First-principles data

Compound, System, Theory, Remark, Result
amorphous In-Ga oxide (In:Ga = 1:2), "O atom (bonded to 1 In and 2 Ga; 2.53 Å from the defect) at an O vacancy (charge +2; the missing O was bonded to 1 In and 2 Ga; nearest metals Ga at 2.0 Å, Ga at 2.3 Å, In at 2.5 Å, Ga at 2.9 Å and Ga at 3.1 Å)", HSE06 on r2SCAN geometries, such values missed their lab check; a learned potential made the glass, ¹⁷O QCC (C_Q) 4.60 MHz
"amorphous multicomponent oxide with In, Ga and Zn cations in a mole ratio of 2:1:3", "O atom (bonded to 1 In, 1 Ga and 2 Zn; 3.19 Å from the defect) at an O vacancy holding one H (charge +1; as H on metal; the missing O was bonded to 2 In, 1 Ga and 1 Zn; nearest metals Ga at 1.7 Å, In at 2.2 Å, In at 2.5 Å, Zn at 2.5 Å and Ga at 3.2 Å)", r2SCAN, such values missed their lab check; a learned potential made the glass, ¹⁷O QCC (C_Q) 1.80 MHz; electric field gradient asymmetry parameter 0.82
amorphous GaZnO_x (Ga/Zn = 1/1), "O atom (bonded to 2 Ga and 1 Zn; 2.85 Å from the defect) at an O vacancy holding two H (charge 0; as two H on metals; the missing O was bonded to 2 Ga and 1 Zn; nearest metals Ga at 1.8 Å, Zn at 2.0 Å, Zn at 3.0 Å, Zn at 3.1 Å and Ga at 3.2 Å)", LAK on r2SCAN geometries, such values missed their lab check; a learned potential made the glass; includes a lasting rearrangement of the glass, ¹⁷O QCC (C_Q) 4.14 MHz
In2O3 with an amorphous structure, "O atom (bonded to 4 In; 3.14 Å from the defect) at an O vacancy with one H 2.5 Å away (charge -1; as H on metal; the missing O was bonded to 3 In; the metals nearest to the vacant site are In at 1.7 Å, In at 2.0 Å, In at 2.5 Å, In at 3.3 Å and In at 4.0 Å)", LAK on r2SCAN geometries, "such values missed their lab check; a learned potential made the glass; it may ionize in a larger cell; metals trap two of the electrons, and in HSE06 such forms are almost never as stable as charge +1", ¹⁷O QCC (C_Q) 1.45 MHz
amorphous Ga2O3, "O atom (bonded to 3 Ga at 1.81 to 2.15 Å), defect-free, quenched sample 6", HSE06 on r2SCAN geometries, such values missed their lab check; a learned potential made the glass, ¹⁷O QCC (C_Q) 3.71 MHz
amorphous In-Ga-Zn oxide (In:Ga:Zn = 1:1:4), "O atom (bonded to 1 Ga and 2 Zn at 1.83 to 1.96 Å) (the lower in coupling of 2 such), defect-free, quenched sample 5", r2SCAN, such values missed their lab check; a learned potential made the glass, ¹⁷O QCC (C_Q) 4.74 MHz; electric field gradient asymmetry parameter 0.21
"amorphous multicomponent oxide with In, Ga and Zn cations in a mole ratio of 4:2:3", "O atom (bonded to 3 In; 2.49 Å from the defect) at an O vacancy (charge +2; the missing O was bonded to 4 In; nearest metals In at 2.3 Å, In at 2.5 Å, In at 2.6 Å, Zn at 3.2 Å and In at 3.4 Å)", HSE06 on r2SCAN geometries, such values missed their lab check; a learned potential made the glass, ¹⁷O QCC (C_Q) 4.51 MHz
"amorphous multicomponent oxide with In, Ga and Zn cations in a mole ratio of 2:3:1", "O atom (bonded to 2 In and 1 Ga at 1.85 to 2.19 Å), quenched structure 3, no defects", HSE06 on r2SCAN geometries, such values missed their lab check; a learned potential made the glass, ¹⁷O QCC (C_Q) 6.08 MHz
amorphous GaZnO_x (Ga/Zn = 2/1), "O atom (bonded to 2 Ga and 1 Zn; 3.07 Å from the defect) at an O vacancy (charge +2; the missing O was bonded to 2 Ga and 1 Zn; nearest metals Ga at 1.8 Å, Zn at 2.3 Å, Ga at 2.4 Å, Ga at 3.1 Å and Ga at 3.1 Å)", HSE06 on r2SCAN geometries, such values missed their lab check; a learned potential made the glass, ¹⁷O QCC (C_Q) 4.95 MHz
amorphous InGaO_x (In/Ga = 3/1), "O atom (bonded to 4 In; 3.51 Å from the defect) at an O vacancy (charge 0; the missing O was bonded to 2 In and 2 Ga; nearest metals Ga at 1.5 Å, Ga at 1.7 Å, In at 2.5 Å, In at 2.7 Å and In at 3.6 Å)", HSE06 on r2SCAN geometries, such values missed their lab check; a learned potential made the glass, ¹⁷O QCC (C_Q) -1.67 MHz
amorphous GaZnO_x (Ga/Zn = 1/2), "O atom (bonded to 2 Ga and 2 Zn; 2.84 Å from the defect) at an O vacancy holding two H (charge 0; as two H on metals; the missing O was bonded to 2 Ga and 1 Zn; nearest metals Zn at 1.7 Å, Ga at 2.3 Å, Ga at 2.3 Å, Zn at 3.4 Å and Ga at 3.4 Å)", HSE06 on r2SCAN geometries, such values missed their lab check; a learned potential made the glass, ¹⁷O QCC (C_Q) 2.50 MHz
amorphous InZnO_x (In/Zn = 1/3), "O atom (bonded to 2 In and 2 Zn; 2.92 Å from the defect) at an O vacancy with one H 3.2 Å away (charge -1; as H on metal; the missing O was bonded to 4 Zn; the metals nearest to the vacant site are Zn at 1.5 Å, Zn at 1.6 Å, Zn at 2.0 Å, Zn at 2.7 Å and Zn at 3.2 Å)", HSE06 on r2SCAN geometries, "such values missed their lab check; a learned potential made the glass; it may ionize in a larger cell; metals trap two of the electrons, and in HSE06 such forms are almost never as stable as charge +1", ¹⁷O QCC (C_Q) 3.05 MHz
"amorphous multicomponent oxide with In, Ga and Zn cations in a mole ratio of 1:4:1", "O atom (bonded to 3 Ga at 1.85 to 1.98 Å), quenched structure 8, no defects", r2SCAN, such values missed their lab check; a learned potential made the glass, ¹⁷O QCC (C_Q) 6.05 MHz; electric field gradient asymmetry parameter 0.35
amorphous InZnO_x (In/Zn = 1/2), "O atom (bonded to 1 In and 4 Zn; to 1 In and 3 Zn without the defect; 2.85 Å from the defect) at an O vacancy (charge +2; the missing O was bonded to 1 In and 3 Zn; nearest metals Zn at 1.9 Å, Zn at 2.3 Å, In at 2.3 Å, Zn at 2.6 Å and Zn at 2.9 Å)", LAK on r2SCAN geometries, "such values missed their lab check; a learned potential made the glass; the sign means little, as η is near 1", ¹⁷O QCC (C_Q) -2.24 MHz
amorphous In-Zn oxide (In:Zn = 2:1), "O atom (bonded to 1 In and 2 Zn at 1.91 to 2.04 Å), defect-free, quenched sample 5", HSE06 on r2SCAN geometries, such values missed their lab check; a learned potential made the glass, ¹⁷O QCC (C_Q) 6.12 MHz
InGaZnO4 with an amorphous structure, "O atom (bonded to 3 In and 1 Ga; to 2 In and 1 Ga without the defect; 3.14 Å from the defect) at an O vacancy holding two H (charge 0; as one H on metal and a hydroxyl; the missing O was bonded to 3 In; nearest metals In at 2.0 Å, In at 2.2 Å, In at 2.3 Å, Zn at 3.0 Å and In at 3.2 Å)", r2SCAN, "such values missed their lab check; a learned potential made the glass; includes a lasting rearrangement of the glass; the sign means little, as η is near 1", ¹⁷O QCC (C_Q) 1.97 MHz; electric field gradient asymmetry parameter 0.91
amorphous InGaO_x (In/Ga = 2/1), "O atom (bonded to 3 In and 1 Ga at 1.87 to 2.39 Å), quenched structure 5, no defects", HSE06 on r2SCAN geometries, such values missed their lab check; a learned potential made the glass, ¹⁷O QCC (C_Q) 2.32 MHz
amorphous InZnO_x (In/Zn = 1/1), "O atom (bonded to 3 In and 1 Zn; 3.59 Å from the defect) at an O vacancy (charge +2; the missing O was bonded to 2 In and 2 Zn; nearest metals In at 2.4 Å, In at 2.7 Å, Zn at 2.7 Å, Zn at 2.7 Å and Zn at 2.7 Å)", LAK on r2SCAN geometries, such values missed their lab check; a learned potential made the glass, ¹⁷O QCC (C_Q) 0.79 MHz
"amorphous multicomponent oxide with In, Ga and Zn cations in a mole ratio of 10:1:1", "O atom (of a hydroxyl; neighbours In at 2.14 Å (which has 6 O), In at 2.25 Å (6 O), In at 2.30 Å (6 O); H at 0.989 Å; 0.99 Å from the defect) at interstitial H (charge +1; as a hydroxyl; nearest metals In at 2.4 Å, In at 2.6 Å, In at 2.7 Å, In at 2.8 Å and In at 3.1 Å)", LAK on r2SCAN geometries, "such values missed their lab check; a learned potential made the glass; the sign means little, as η is near 1", ¹⁷O QCC (C_Q) -5.23 MHz; electric field gradient asymmetry parameter 0.91
amorphous InGaO_x (In/Ga = 1/5), "O atom (bonded to 3 Ga; 3.65 Å from the defect) at interstitial H (charge +1; as a hydroxyl; nearest metals Ga at 2.4 Å, Ga at 2.5 Å, In at 2.5 Å, Ga at 2.7 Å and Ga at 3.3 Å)", r2SCAN, such values missed their lab check; a learned potential made the glass, ¹⁷O QCC (C_Q) 4.89 MHz; electric field gradient asymmetry parameter 0.30
amorphous InGaO_x (In/Ga = 1/1), "O atom (bonded to 2 In and 2 Ga at 1.89 to 2.31 Å), quenched structure 8, no defects", HSE06 on r2SCAN geometries, "such values missed their lab check; a learned potential made the glass; the sign means little, as η is near 1", ¹⁷O QCC (C_Q) 3.02 MHz
amorphous Ga-Zn oxide (Ga:Zn = 5:1), "O atom (bonded to 1 Ga and 2 Zn; 3.95 Å from the defect) at an O vacancy holding two H (charge 0; as two H on metals; the missing O was bonded to 3 Ga; nearest metals Ga at 1.7 Å, Ga at 1.9 Å, Ga at 2.3 Å, Ga at 3.3 Å and Ga at 3.4 Å)", r2SCAN, such values missed their lab check; a learned potential made the glass, ¹⁷O QCC (C_Q) 5.49 MHz; electric field gradient asymmetry parameter 0.26
"amorphous multicomponent oxide with In, Ga and Zn cations in a mole ratio of 3:1:2", "O atom (bonded to 1 In, 1 Ga and 2 Zn; 2.52 Å from the defect) at an O vacancy (charge +2; the missing O was bonded to 2 In and 1 Zn; nearest metals Zn at 2.2 Å, In at 2.6 Å, In at 2.6 Å, Zn at 2.9 Å and In at 3.1 Å)", LAK on r2SCAN geometries, such values missed their lab check; a learned potential made the glass, ¹⁷O QCC (C_Q) 3.56 MHz
"amorphous multicomponent oxide with In, Ga and Zn cations in a mole ratio of 2:1:2", "O atom (bonded to 2 In and 2 Ga; 3.93 Å from the defect) at interstitial H (charge -1; as a hydroxyl; nearest metals Zn at 2.4 Å, Zn at 2.5 Å, In at 2.7 Å, In at 2.9 Å and In at 3.0 Å)", LAK on r2SCAN geometries, "such values missed their lab check; a learned potential made the glass; it may ionize in a larger cell; metals trap two of the electrons, and in HSE06 such forms are almost never as stable as charge +1; includes a lasting rearrangement of the glass", ¹⁷O QCC (C_Q) -3.45 MHz
"amorphous multicomponent oxide with In, Ga and Zn cations in a mole ratio of 3:2:1", "O atom (bonded to 2 In and 1 Ga; 3.49 Å from the defect) at an O vacancy (charge +2; the missing O was bonded to 1 In, 2 Ga and 1 Zn; nearest metals In at 2.3 Å, Ga at 2.3 Å, Ga at 2.4 Å, Zn at 2.9 Å and Ga at 3.0 Å)", LAK on r2SCAN geometries, such values missed their lab check; a learned potential made the glass, ¹⁷O QCC (C_Q) 4.45 MHz
"amorphous multicomponent oxide with In, Ga and Zn cations in a mole ratio of 3:1:1", "O atom (bonded to 2 In, 1 Ga and 1 Zn; to 1 In, 1 Ga and 1 Zn without the defect; 2.83 Å from the defect) at an O vacancy holding one H (charge -1; as H on metal; the missing O was bonded to 2 In and 2 Zn; nearest metals Zn at 1.7 Å, In at 2.2 Å, Zn at 2.3 Å, In at 2.6 Å and Zn at 3.7 Å)", LAK on r2SCAN geometries, "such values missed their lab check; a learned potential made the glass; it may ionize in a larger cell; metals trap two of the electrons, and in HSE06 such forms are almost never as stable as charge +1", ¹⁷O QCC (C_Q) 1.38 MHz
amorphous InZnO_x (In/Zn = 1/5), "O atom (bonded to 4 Zn; 3.22 Å from the defect) at an O vacancy (charge +2; the missing O was bonded to 4 Zn; nearest metals Zn at 2.0 Å, Zn at 2.1 Å, Zn at 2.3 Å, Zn at 2.5 Å and Zn at 3.3 Å)", r2SCAN, such values missed their lab check; a learned potential made the glass; includes a lasting rearrangement of the glass, ¹⁷O QCC (C_Q) -2.21 MHz; electric field gradient asymmetry parameter 0.36
"amorphous multicomponent oxide with In, Ga and Zn cations in a mole ratio of 1:3:6", "O atom (bonded to 2 Ga and 2 Zn; 2.90 Å from the defect) at interstitial H (charge -1; as H on metal; nearest metals Zn at 1.6 Å, In at 2.2 Å, Zn at 2.6 Å, Ga at 2.7 Å and Ga at 3.1 Å)", LAK on r2SCAN geometries, such values missed their lab check; a learned potential made the glass; usually not the lowest form at this charge; includes a lasting rearrangement of the glass, ¹⁷O QCC (C_Q) 4.34 MHz